Simulation summary

[r²SCAN] Ba3SrZn2O6 (C2): ρ = 5.923 g/cc, average distance from each atom to its closest neighbor = 2.214 angstrom, cell length a = 5.583 angstrom, unit-cell parameter b = 13.20 angstrom, length of lattice vector c = 5.576 angstrom, ∠(a, c) of the conventional cell = 97.64 deg
[r²SCAN] CoPd3Au2Sn8 (Pm): ρ = 9.608 g/cc, average distance from each atom to its closest neighbor = 2.691 angstrom, cell length a = 7.500 angstrom, unit-cell parameter b = 4.311 angstrom, length of lattice vector c = 9.530 angstrom, ∠(a, c) of the conventional cell = 105.0 deg
[PBEsol] CsCuBr2 (P4/nmm): ρ = 4.876 g/cc, average distance from each atom to its closest neighbor = 2.750 angstrom, cell length a = 4.993 angstrom, length of lattice vector c = 9.731 angstrom, mean Cu-site bond distance (CN = 5) = 2.603 angstrom
[r²SCAN+D3(BJ)] AgS2O5 (C2/c): ρ = 3.433 g/cc, average distance from each atom to its closest neighbor = 1.595 angstrom, cell length a = 12.42 angstrom, unit-cell parameter b = 5.530 angstrom, length of lattice vector c = 7.570 angstrom, ∠(a, c) of the conventional cell = 110.4 deg
[PBEsol] Sc2O2Se (P-3m1): ρ = 4.765 g/cc, average distance from each atom to its closest neighbor = 2.246 angstrom, cell length a = 3.550 angstrom, length of lattice vector c = 6.414 angstrom, mean Sc-site bond distance (CN = 4) = 2.113 angstrom
[r²SCAN] TaMoIrRh (Pmmm): ρ = 15.68 g/cc, average distance from each atom to its closest neighbor = 2.764 angstrom, cell length a = 3.887 angstrom, unit-cell parameter b = 3.931 angstrom, length of lattice vector c = 3.965 angstrom, mean Ta-site bond distance (CN = 12) = 2.777 angstrom
[r²SCAN+D3(BJ)] C2As2O6S2 (C2/c), at 6 GPa: ρ = 3.542 g/cc, average distance from each atom to its closest neighbor = 1.486 angstrom, mean first-shell distance ⟨R⟩ for the As site = 1.920 angstrom
[r²SCAN] Au2HgSiS2Se2 (Fmm2): ρ = 7.366 g/cc, average distance from each atom to its closest neighbor = 2.309 angstrom, cell length a = 8.025 angstrom, unit-cell parameter b = 8.417 angstrom, length of lattice vector c = 11.28 angstrom, mean Au-site bond distance (CN = 4) = 2.571 angstrom
[PBEsol] Pd5NiSi6 (C2/m): ρ = 7.834 g/cc, average distance from each atom to its closest neighbor = 2.535 angstrom, cell length a = 12.66 angstrom, unit-cell parameter b = 4.243 angstrom, length of lattice vector c = 7.312 angstrom, ∠(a, c) of the conventional cell = 125.0 deg
[r²SCAN+D3(BJ)] Hf2S3Se (Cm): ρ = 5.006 g/cc, average distance from each atom to its closest neighbor = 2.430 angstrom, cell length a = 10.19 angstrom, unit-cell parameter b = 6.677 angstrom, length of lattice vector c = 6.853 angstrom, ∠(a, c) of the conventional cell = 130.8 deg
[PBEsol] Li3ReO4 (Imm2): ρ = 4.792 g/cc, average distance from each atom to its closest neighbor = 1.890 angstrom, cell length a = 6.230 angstrom, unit-cell parameter b = 7.546 angstrom, length of lattice vector c = 3.995 angstrom, mean first-shell distance ⟨R⟩ for the Li site = 2.006 angstrom
[r²SCAN+D3(BJ)] HfTi2Te6 (P-31m), P-31m order with 33% unlike pairs: ρ = 6.836 g/cc, average distance from each atom to its closest neighbor = 2.788 angstrom, cell length a = 6.662 angstrom, length of lattice vector c = 13.14 angstrom